First-principles data

A sheet of Al5InTe3Se3 was studied in LDA (remark: doubtful: it includes the strain energy of another functional's geometry), where its mixing enthalpy ΔH<sub>mix</sub> with respect to In<sub>2</sub>TeSe and Al<sub>2</sub>TeSe in the same 2D structure equals 5.676 meV/atom. Within PET-OMat-S (machine-learned potential), the neutral Ga<sub>i</sub> defect in Ti<sub>2</sub>GaAs<sub>3</sub> (P-6m2, no. 187) (24-site supercell, all Δμ = 0 relative to the elemental phases) (remark: doubtful: the cells may differ in a second way, such as a distortion that only some of them made, so their differences needn't come from the stated change) is found to have a defect formation enthalpy ΔH<sub>f</sub> of -0.19 eV. The (11-20) surface of In2AlSb3 (P3m1) (4.5 Å film) was studied in PBEsol, where its E<sub>surf</sub> equals 0.41 J m⁻². Within PBEsol, the Fe<sub>Cr</sub> defect in a sheet of CrOCl (substitution level 1/8) (remark: doubtful: the moment doesn't fit the electron count, so bands are partly filled on this k-mesh) is found to have a calculated widest band gap in the vicinity of the Fermi level of 0.403 eV and a calculated energy of the lowest unoccupied state relative to the highest occupied state of 0.000 eV. Within PBE, monoclinic CoGe(1 0 0) surface (C2/m, no. 12) (17.4 Å thick film) is found to have an E<sub>surf</sub> of 1.65 J m⁻². Within PBE, the S<sub>Br</sub> defect in a sheet of LiO<sub>4</sub>Br (substitution level 1/4) (remark: doubtful: it includes the strain energy of another functional's geometry) is found to have a substitutional energy of -6.67 eV. A (110) thin film of RuZr (thickness ~11 Å, Mo replacing the outermost Ru atoms) was studied in PBEsol, where its calculated bandgap equals 0.00 eV. Within PBEsol, the (110) surface of NaBi (P4/mmm) (7.3 Å film) is found to have a workfunction of 3.81 eV. Fe<sub>2</sub>PtPd(1 1 0) surface (Pmmm, no. 47) (8.7 Å thick film) was studied in PBEsol, where its density of states N(E) averaged over approximately E<sub>F</sub> ± 0.2 eV equals 0.892 states/eV per atom, its spin polarisation near the Fermi level equals -60.50 % and its largest atomic spin magnetic moment equals 3.066 Bohr magnetons. A 2D sheet of ordered SnS<sub>0.5</sub>Se<sub>1.5</sub> (Cm, no. 8) (1 layer thick) was studied in PBEsol+D3 (remark: doubtful: it includes the strain energy of another functional's geometry), where its ΔH<sub>f</sub> equals -0.33 eV per atom. Within PBE, the Ge<sub>Si</sub> defect in CaF2-type CoSi<sub>2</sub> (substitution level 1/16) is found to have a substitutional energy of 0.68 eV. A neutral Fe-on-Co antisite in Fe2CoNi5 (Pmmm) (32-atom cell) was studied in PBE, where its density of states N(E) averaged over approximately E<sub>F</sub> ± 0.4 eV equals 0.789 states/eV per atom, its spin polarisation near the Fermi level equals -54.59 %, its total magnetization of the cell equals 43.05 Bohr magnetons and its largest atomic spin magnetic moment equals 2.845 Bohr magnetons.